crystal, symmetry, method, result
LaMoO3, Pnma, "PBE, unrelaxed", mean altermagnetic splitting in PBE 0.011 eV; largest altermagnetic splitting in PBE 0.10 eV; largest site moment in PBE 1.34 μB
Na₂CoMnO₄, Imma, "PBE, unrelaxed", mean altermagnetic splitting in PBE 0.077 eV; largest altermagnetic splitting in PBE 0.40 eV; spin polarisation of a current along its best direction in PBE 26 %; largest site moment in PBE 3.11 μB
ordered MnSe₀.₅S₀.₅, P-6m2, "PBE, unrelaxed", mean altermagnetic splitting in PBE 0.210 eV; largest altermagnetic splitting in PBE 0.91 eV; largest site moment in PBE 4.03 μB
manganese(II) chloride (MnCl₂), P4₂/mnm, "PBE, unrelaxed", mean altermagnetic splitting in PBE 0.108 eV; largest altermagnetic splitting in PBE 0.50 eV; largest site moment in PBE 4.33 μB
Na2Mn2SbAs, P4mm, "PBE, unrelaxed", mean altermagnetic splitting in PBE 0.079 eV; largest altermagnetic splitting in PBE 0.39 eV; largest site moment in PBE 3.67 μB
CeMn2, Fd-3m, "PBE, unrelaxed", mean altermagnetic splitting in PBE 0.103 eV; largest altermagnetic splitting in PBE 0.62 eV; spin polarisation of a current along its best direction in PBE 1 %; largest site moment in PBE 3.02 μB
MnFeO₃, C2, "PBE, unrelaxed", mean altermagnetic splitting in PBE 0.050 eV; largest altermagnetic splitting in PBE 0.34 eV; largest site moment in PBE 3.40 μB